DFT results

crystal  space group  case  functional  remark  result
MgZnO2  Pmc21  Sb on Zn's site, an ordered alloy  HSE06  the host's gap may be too narrow  transition level above valence band (+3/+1) 1.91 eV; transition level below conduction band (+3/+1) 1.95 eV
reaction Al(N(CH3)2)3* → Al(N(CH3)2)2* + N(CH3)2* on Al/Ni-terminated NiAl(110) precovered with 4.3 N(CH3)2 per nm²  -  surface cell area 1.64 nm²  harmonic transition-state theory on RPBE//rev-vdW-DF2  the barrier may be far too high, as the path may not begin at the reactant's lowest pose; the saddle has no imaginary mode on a rigid slab; the layer rearranges into a higher form than its reference, and a lower one may exist; the search may have missed a lower arrangement of the layer; may be too fast, as any rise to the separated fragments isn't counted; the reactant is unbound in this method, so this means little  log10 of the forward rate constant in s⁻¹ (200 °C) -51.4; log10 of the forward rate constant in s⁻¹ (300 °C) -41.1; log10 of the forward rate constant in s⁻¹ (400 °C) -33.8
wurtzite-structure ZnS with 25% of its cation sites occupied by Ca  -  σ = 0, monodomain, single SQS configuration, Zn$_{36}$Ca$_{12}$S$_{48}$  HSE06  not checked against measurements  piezoelectric constant d33,f of a clamped film (along c) 12.05 pm/V
orthorhombic titanium digermanide (TiGe$_{2}$)  Fddd, orthorhombic  (001) cleavage, C54 phase, b < a < c, cleaved at the 2.19 Å interlayer spacing, both surfaces terminated by Ti and Ge  RPBE on rescaled r2SCAN geometries  not checked against measurements; the slab may have begun to change phase, so it may depend on the thickness  relaxed work of separation (both faces together, in the 1×1 cell) 2.66 J/m²
tetragonal zirconium orthosilicate (ZrSiO$_{4}$)  I4$_{1}$/amd, tetragonal  $\mathrm{La_{Zr}}$–$\mathrm{N_{O}}$ center, charge 0, spin 1, about Cs symmetry, nucleus: O with 1 Si at 1.58 Å, 1 Zr at 2.15 Å and 1 La at 2.47 Å, 2.67 Å from the atom with the most spin  DD-PBE0 on HSE06 geometries  the ground state is unsure  isotropic ¹⁷O hyperfine coupling a -0.76 MHz; axial ¹⁷O hyperfine coupling b (A∥ = a + 2b) -1.76 MHz; quadrupole coupling eQVzz/h of ¹⁷O -3.40 MHz; net spin on the atom (in its Voronoi cell) 0.030 electrons
amorphous Ga-Zn-O with Ga:Zn = 2:1  -  O atom (neighbours Ga at 1.83 Å (which has 4 O), Ga at 1.84 Å (5 O), Zn at 2.02 Å (4 O)), defect-free, melt-quenched sample 4, broadened by 1 eV, energy scale aligned to the experimental peak of ZnO  LAK with a full core hole on r2SCAN geometries  not checked against measurements; a learned potential made the glass  peak cross-section of the O K-edge absorption (the only peak) 1.18 Mb
interstitial C near the nitrided SiO$_{2}$/4H-SiC(11$\bar{2}$0) interface  -  0.1 Å into the amorphous SiO$_{2}$ layer from interface #2, charge-+2 geometry bonded to 1 H + 1 N + 1 Si, charge--2 geometry bonded to 1 O + 2 Si  HISS  one site in one model; includes a wider rearrangement of the stack; its rebonding leaves an atom further out short of a bond; the defect moves or rebonds away from this site; not converged with the cell's size; the same calculation in HSE06 missed its lab check  effective correlation energy U (charge -1) -0.65 eV
non-crystalline Al$_{2}$O$_{3}$ carrying 7.2 fluorine atoms per nm² of surface  -  C atom (bonded to 3 H and Si; C-Si 1.87 Å) of intact adsorbed SiMe2(NMe2)2, 0.90 nm⁻² coverage  PBEsol ΔSCF on r2SCAN+rVV10 geometries  not checked against measurements; one small patch, and a learned potential made the glass; the surface is metastable, as it has a lower form  core-level C 1s binding-energy shift (relative to C bonded to 3 H and Si in gaseous SiMe2(NMe2)2) 2.06 eV
cubic magnesia (MgO)  Fm$\bar{3}$m, cubic  $\mathrm{Hf_{Mg}}$, charge 0, spin 1, about C2h symmetry, nucleus: O with 5 Mg at 2.02 to 2.18 Å and 1 Hf at 2.22 Å, 2.22 Å from the atom with the most spin, mean of 2 alike  HSE06  -  principal ¹⁷O hyperfine value (smallest in size) -4.89 MHz; principal ¹⁷O hyperfine value (middle in size) -10.7 MHz; principal ¹⁷O hyperfine value (largest in size) -13.9 MHz; core-polarization part of the isotropic ¹⁷O hyperfine coupling 2.44 MHz
wurtzite GaN  P63mc  Mn on Ga's site next to a vacancy of Ga, charge 0, spin 5/2, about Cs symmetry  HSE06  may be spin-contaminated  net spin on all the Ga atoms 0.08 electrons; net spin on all the Mn atoms 3.19 electrons; net spin on all the N atoms 1.73 electrons
fluorinated monoclinic HfO2(-111), with 18.3 F per nm²  -  top Hf atom (originally bonded to 6 F; already out on the surface, 6.3 Å from its lattice site) carrying 2 N2H4, in a rebuilt form of the surface, 1.31 nm² cell  r2SCAN+rVV10  the surface has many rebuilt forms, and lower ones may exist; the surface is metastable, as it has a lower form  Bader charge of the Hf atom 2.76 e; total Bader charge of the ligands 0.38 e; outward displacement of the Hf atom -0.43 Å; length of the Hf atom's shortest bond to the surface 2.17 Å; number of the Hf atom's remaining bonds to the surface 3
reaction MoH2Cp2* → MoH2(cyclo[CCHCHCHCH])(Cp)* + H* on Mo(110) precovered with 10.3 CO per nm²  -  surface cell area 1.75 nm²  harmonic transition-state theory on optB88-vdW//rev-vdW-DF2  the same calculation in rev-vdW-DF2 missed its lab check on clean surfaces' barriers; the barrier may be far too high, as the path may not begin at the reactant's lowest pose; any barrier to entering the layer is left out; may be too fast, as any rise to the separated fragments isn't counted  log10 of the reaction probability per collision from the gas (300 °C, if the layer doesn't block it) 0.0